{"compound": "Ti4C3N", "space_group": "Pm-3m", "system": "-1.5% uniaxial strain parallel to [001]", "method": "GFN1-xTB (tight binding)", "average volume per atom [Å^3/atom]": 9.6}